Calculated properties

hexagonal Ra3CoO5 in P63mc, no. 186
functional: r²SCAN+U
first-step weight loss due to O2 release: 2.0 %

monoclinic Co5(PO4)3 in C2, no. 5
functional: a search for the first decomposition (r²SCAN), in part estimated by learned potentials
first-step weight loss due to O2 release: 11.0 %

monoclinic Li7Co3O10 in C2/m, no. 12, species: O2, start: crystal
functional: r²SCAN+U
first-step weight loss due to O2 release: 4.2 %

trigonal dicesium chromate in P-3m1, no. 164
functional: r2SCAN
first-step weight loss due to O2 release: 3.5 %